## Mg9Si5 (P63/m), Ge substituting for Si (site 2 of 3), 1 in 10
DFT-HSE06 results
density of states within about 0.4 eV of the Fermi level: 0.044 states/eV per atom

## Hf₄Co₇Ge₆ (Im3̄m, No. 229), As atom occupying a Co lattice site (6-fold site), 1/14 substitution
PET-OMat-S (machine-learned potential) results
substitution energy: 3.11 eV

## Mg₆W₃O₁₄N (Cm, No. 8), dopants on nearby sites
PBE0 results
remark: doubtful: it includes the strain energy of another functional's geometry
interaction energy of the pair (negative for attraction): -2.611 eV

## RhNi₅Cu₆ (P2/m, No. 10), Al atom occupying a Ni lattice site (next to 8 Cu and 4 Ni), 1/10 substitution
DFT-r2SCAN results
lattice constant a: 4.386 Å
lattice constant b: 5.030 Å
lattice constant c: 6.182 Å
mean distance from the doped site to its 12 nearest neighbours: 2.527 Å
change in volume per atom: 0.732 %

## MgHfAs2 (R3m), (11-20) surface, 7.6 Å film
DFT-HSE06 results
remark: doubtful: it includes the strain energy of another functional's geometry
surface energy: 0.89 J/m²

## Sc₂CuGa₂(100) (P4/mbm, No. 127), 6.4-Å-thick slab
DFT (LDA) results
density of states within about 0.2 eV of the Fermi level: 1.010 states/eV per atom

## PtAg₃(010) (C2/m, No. 12), 5.7-Å-thick slab
r²SCAN+SOC results
work function: 4.36 eV

## InB₄P₅ (Imm2, No. 44)
DFT-PBEsol results
remark: doubtful: it relaxed to a cell whose proportions differ from the given one's by over 8%
density of states within about 0.4 eV of the Fermi level: 0.112 states/eV per atom

## UNCl (uranium nitride chloride) (P4/nmm, No. 129)
optPBE-vdW results
remark: doubtful
density of states within about 0.4 eV of the Fermi level: 1.442 states/eV per atom
spin polarisation near the Fermi level: 95.62 %

## ScNi₂Sb (Fm3̄m, No. 225)
DFT (LDA) results
density of states within about 0.2 eV of the Fermi level: 0.469 states/eV per atom
mean Fermi velocity: 3.731 10⁵ m/s

## VNbO₄ (C2/c, No. 15), Pb atom occupying a vanadium lattice site, 1/4 substitution
DFT-r2SCAN results
net spin moment of the cell: 5 μB
largest spin moment on one atom: 1.561 μB

## Hf3VAl2C2 (P3m1), (11-20) surface, 4.7 Å film
DFT-HSE06 results
theoretical band gap: 0.00 eV

## Ca5PdAu4 (P4/mmm), (110) surface, 10.0 Å film
DFT-HSE06 results
work function: 2.79 eV

## NiAu₂In, (100) thin film, thickness ≈ 8 Å, indexed as {110} in the underlying tetragonal cell, Sn substituted for the outermost In
WC results
theoretical band gap: 0.00 eV

## double perovskite La₂NiTiO₆(010), 11.1-Å-thick slab
optPBE-vdW results
remark: doubtful
net moment: 0.00 μB per atom

## MgCdZn₆O₈ (Pm, No. 6)
TASK results
theoretical widest gap near the Fermi level: 2.067 eV
theoretical gap between filled and empty levels: 2.067 eV

## RbMgBi (P4/nmm, No. 129)
DFT-r2SCAN results
theoretical widest gap near the Fermi level: 0.846 eV
theoretical gap between filled and empty levels: 0.846 eV

## HfTiGe (I4/mmm, No. 139), neutral B interstitial, cell size N_atoms = 30
r²SCAN+SOC results
density of states within about 0.4 eV of the Fermi level: 0.690 states/eV per atom

## KLiZnTe₂ (I4̄m2, No. 119)
PET-OMat-S (machine-learned potential) results
volume: 29.5 Å³ per atom

## CaGa4O7 (C2/c)
DFT-HSE06 results
theoretical widest gap near the Fermi level: 4.483 eV
theoretical gap between filled and empty levels: 4.483 eV

## RbO2 (C2/c), (010) surface, 4.5 Å film
DFT-r2SCAN results
surface energy: 0.27 J/m²

## La₆Co₂Pd (P3̄1m, No. 162)
DFT-r2SCAN results
lattice constant a: 7.135 Å
lattice constant c: 6.753 Å
density: 5.900 g/cm³
mean distance to the nearest neighbour: 2.778 Å
shortest distance between two atoms: 2.758 Å

## Pt3Ag2 (I4/mmm), (110) surface, 3.9 Å film
DFT-HSE06 results
remark: doubtful
density of states within about 0.2 eV of the Fermi level: 0.547 states/eV per atom

## RbLiMoO₄ (lithium rubidium molybdate) (Cc, No. 9), Cd atom occupying a Li lattice site, 1/4 substitution
DFT-r2SCAN results
theoretical widest gap near the Fermi level: 3.518 eV
theoretical gap between filled and empty levels: 0.634 eV

## PbTe₃ (P4/nmm, No. 129), Al atom occupying a Pb lattice site, 1/8 substitution
DFT (LDA) results
substitution energy: 0.07 eV

## V₆AuSi (Pm3̄, No. 200), neutral Si vacancy, 32-site supercell, all Δμ = 0 relative to the elemental phases
DFT-PBEsol results
defect formation energy: 4.57 eV

## V₄Co₃Os (Im3̄m, No. 229)
DFT (LDA) results
bulk modulus: 262 GPa

## HfZrGa₂ (Cc, No. 9), Si atom occupying a Ga lattice site (next to 2 Ga, 3 Hf and 4 Zr), 1/16 substitution
DFT-r2SCAN results
lattice constant a: 5.429 Å
lattice constant b: 5.429 Å
lattice constant c: 10.51 Å
mean distance from the doped site to its 9 nearest neighbours: 2.747 Å
change in volume per atom: -0.548 %

## TiRu₂Pt₂Al₃(110) (P4mm, No. 99), 6.5-Å-thick slab
DFT-PBEsol results
surface energy: 1.92 J/m²

## BaMn₂Bi₂ (I4/mmm, No. 139), Sb atom occupying a Bi lattice site, 1/10 substitution
r²SCAN+rVV10 results
remark: not the ground state
density of states within about 0.4 eV of the Fermi level: 0.536 states/eV per atom
spin polarisation near the Fermi level: -43.25 %
net spin moment of the cell: 47.05 μB
largest spin moment on one atom: 4.514 μB

## IrCo(112̄0) (P6̄m2, No. 187), 4.0-Å-thick slab
HISS results
remark: doubtful: it includes the strain energy of another functional's geometry
surface energy: 1.89 J/m²

## Pt₂AgB(112̄0) (R3m, No. 160), 4.5-Å-thick slab
DFT-r2SCAN results
work function: 4.95 eV